PtReS4 [C2/m]; r2SCAN; density of states within about 0.2 eV of the Fermi level: 0.473 states/eV per atom
InAlW2O8 [P-3m1]; EV93; mean electronic relative permittivity: 3.157; onset of strong absorption (10 per μm): 4.475 eV; reflectance at 589 nm: 11.35 %; refractive index at 589 nm: 2.016; extinction coefficient at 589 nm: 0.000; refractive index at 193 nm: 1.798
Cd2AsN3 [Cmc21]; LDA; electron effective mass: 0.12 m_e
Hf2ZrSnS8 [P-1], chemically ordered, P-1; r2SCAN+D3(BJ) (remark: doubtful); electron effective mass: 0.52 m_e
Ge4SSeTe2 [Fmm2]; HSE06; lattice constant a: 7.969 Å; lattice constant b: 11.65 Å; lattice constant c: 8.665 Å; density: 5.423 g/cm³; mean distance to the nearest neighbour: 2.627 Å
tantalum phosphide [I41md], under uniaxial strain of +2% in the [001] direction; LDA; energy relative to the unstrained cell: 4.203 meV/atom; uniaxial stress, positive in tension: 4.298 GPa
BaIr2Sn5 [Immm]; r2SCAN; density: 9.140 g/cm³; mean distance to the nearest neighbour: 2.744 Å; lattice constant a: 4.477 Å; lattice constant b: 7.584 Å; lattice constant c: 11.94 Å; mean distance from the Sn site to its first shell of neighbours: 2.739 Å
CoNiInSb [Pmma], +1.5% biaxial strain in the (100) plane; PBEsol; magnetic moment: 0.2 μB/atom